Computed values

At the WC level, the (11-20) face of Ba2 Cu1 Li1 P2 (P-6m2, hexagonal) (thickness t = 10.7 Å) (remark: doubtful: it includes the strain energy of another functional's geometry) shows an E_surf of 0.89 J m-2.

According to r2SCAN, the (001) surface of ScAgTe2 (P-421m) (13.7 Å film) has an E_surf of 0.32 J m-2.

At the MEAM (force field) level, the (100) face of Co5 Pd2 (C2/m, monoclinic) (thickness t = 8.4 Å) shows an E_surf of 2.01 J m-2.

According to HSE06, the (001) face of Nb3 Ti4 (I4/mmm, tetragonal) (thickness t = 11.1 Å) (remark: doubtful: it includes the strain energy of another functional's geometry) has an E_surf of 2.62 J m-2.

According to PBEsol, the (110) face of FeSi-type PdAl (thickness t = 6.9 Å) has an E_surf of 1.92 J m-2.

According to BEEF-vdW, the (11-20) face of S1 Sc1 (P63/mmc, hexagonal) (thickness t = 9.0 Å) (remark: doubtful: it includes the strain energy of another functional's geometry) has an E_surf of 1.11 J m-2.

According to PET-OMAD-S+D3(BJ) (machine-learned potential), the (010) face of As2 Cd1 (Pna21, orthorhombic) (thickness t = 8.5 Å) has an E_surf of 0.81 J m-2.

According to r2SCAN+rVV10, the (10-11) face of Co1 Fe2 Ni2 (R-3m, rhombohedral) (thickness t = 8.6 Å) (remark: doubtful: it includes the strain energy of another functional's geometry) has an E_surf of 2.69 J m-2.

According to SG4, the (010) face of Ni1 S4 Zr2 (Cm, monoclinic) (thickness t = 7.3 Å) (remark: doubtful: it includes the strain energy of another functional's geometry) has an E_surf of 0.94 J m-2.

According to LDA (VWN), the (110) face of In1 Mg3 Zn2 (P4/mmm, tetragonal) (thickness t = 9.2 Å) (remark: doubtful: it includes the strain energy of another functional's geometry) has an E_surf of 0.86 J m-2.

At the SevenNet-l3i5 (machine-learned potential) level, the (010) face of Ce1 Nb1 O4 (C2/c, monoclinic) (thickness t = 16.8 Å) shows an E_surf of 0.94 J m-2.

At the LDA level, the (110) surface of Ta2Mo (I4/mmm) (11.3 Å film) (remark: doubtful: it includes the strain energy of another functional's geometry) shows an E_surf of 3.08 J m-2.

According to r2SCAN, the (101) surface of Nb4BSi (P4/mcc) (5.7 Å film) has an E_surf of 2.75 J m-2.

According to PBEsol, the (101) face of Cu1 Mg4 Ni1 (P4/mcc, tetragonal) (thickness t = 8.0 Å) has an E_surf of 1.10 J m-2.

According to OFR2, the (100) surface of BaAu2GaAl (P4/nmm) (9.2 Å film) (remark: doubtful: it includes the strain energy of another functional's geometry) has an E_surf of 0.81 J m-2.

According to r2SCAN+SOC, the (101) surface of NbPd2Al3 (P4/mmm) (8.5 Å film) (remark: doubtful: it includes the strain energy of another functional's geometry) has an E_surf of 1.91 J m-2.

At the PBEsol level, the (11-20) face of La1 P2 Pt2 Sr1 (P-3m1, trigonal) (thickness t = 8.3 Å) shows an E_surf of 1.30 J m-2.

According to HSE06, the (100) face of Ge1 Ni1 Pt5 Si2 (I-4m2, tetragonal) (thickness t = 7.8 Å) (remark: doubtful: it includes the strain energy of another functional's geometry) has an E_surf of 1.43 J m-2.

At the PBEsol level, the (110) face of Ag1 In5 Mg4 (P4/mmm, tetragonal) (thickness t = 4.5 Å) shows an E_surf of 0.69 J m-2.

According to SG4, the (100) face of Au2 In1 Zn2 (P4/mbm, tetragonal) (thickness t = 7.8 Å) (remark: doubtful: it includes the strain energy of another functional's geometry) has an E_surf of 0.89 J m-2.

At the HSE06 level, the (111) face of Br6 Cs2 U1 (Fm-3m, cubic) (thickness t = 6.4 Å) (remark: doubtful: it includes the strain energy of another functional's geometry) shows an E_surf of -0.01 J m-2.

According to r2SCAN, the (100) face of Cd4 Hg1 S4 Te1 (Imm2, orthorhombic) (thickness t = 8.5 Å) has an E_surf of 0.34 J m-2.

At the PET-OMAD-S (machine-learned potential) level, the (010) face of Cd2 Hg2 S1 Te3 (Cm, monoclinic) (thickness t = 9.0 Å) shows an E_surf of 0.19 J m-2.

At the r2SCAN+SOC level, the (10-11) face of P2 Sb1 Sn4 (R-3m, rhombohedral) (thickness t = 10.5 Å) (remark: doubtful: it includes the strain energy of another functional's geometry) shows an E_surf of 0.43 J m-2.